First-principles data

Calculations on InP (F-43m) at a substitutional O doping level of 7.3×10²⁰ cm⁻³ (P-site dopant fraction x = 3.7%) (neutral dopants in a periodic supercell, lattice constants fixed at the undoped r2SCAN+rVV10 values, without SOC) with HSE06 on r2SCAN geometries (remark: not checked against measurements; its carriers are neither clearly free nor bound; the conduction band edge is ill-defined) yield a change in energy on doping of the lowest level arising from the conduction band edge splitting of -1.146 eV, an unfolded spectral weight of the lowest component of the split conduction band minimum of 37 %, a ΔE of the second-lowest split CBM level (doped minus undoped) of 0.349 eV and a spectral weight of the second-lowest sublevel of the split CBM of 59 %.
Calculations on R3m InGaZnO4 with 25% of the Ga atoms replaced by B (3.1×10²¹ cm⁻³) (crystal with Ga and Zn in separate layers, periodic array of neutral dopants, at the undoped r2SCAN lattice, site symmetry 3m, no spin-orbit coupling) with LAK on r2SCAN geometries (remark: not checked against measurements) yield a change in energy on doping of the lowest level arising from the conduction band edge splitting of -0.114 eV, an unfolded spectral weight of the lowest component of the split conduction band minimum of 81 %, a ΔE of the second-lowest split CBM level (doped minus undoped) of 2.420 eV and a spectral weight of the second-lowest sublevel of the split CBM of 8 %.
With LAK on r2SCAN geometries, we obtain for the Fd-3m germanium host with carbon impurities at 3.12% occupancy of the Ge site (1.4×10²¹ cm⁻³) (non-SOC calculation, ordered array of neutral impurities, host at its undoped r2SCAN lattice constants, conduction band edge defined at L) (remark: not checked against measurements) a change in energy on doping of the lowest level arising from the conduction band edge splitting of -0.498 eV, an unfolded spectral weight of the lowest component of the split conduction band minimum of 22 %, a ΔE of the second-lowest split CBM level (doped minus undoped) of -0.067 eV, a spectral weight of the second-lowest sublevel of the split CBM of 68 %, an energy shift due to doping of the third-lowest-lying level of the split conduction band bottom of 0.771 eV and a spectral weight of the third-lowest level into which the conduction band edge splits of 8 %.
Calculations on diamond-structure Ge (Fd-3m) in which As replaces 1.56% of the atoms (N_As = 6.8×10²⁰ cm⁻³) (non-SOC calculation, ordered array of neutral impurities, host at its undoped r2SCAN lattice constants, conduction band edge defined at L) with HSE06 on r2SCAN geometries (remark: not checked against measurements) yield a change in energy on doping of the lowest level arising from the conduction band edge splitting of -0.383 eV, an unfolded spectral weight of the lowest component of the split conduction band minimum of 15 %, a ΔE of the second-lowest split CBM level (doped minus undoped) of -0.059 eV and a spectral weight of the second-lowest sublevel of the split CBM of 83 %.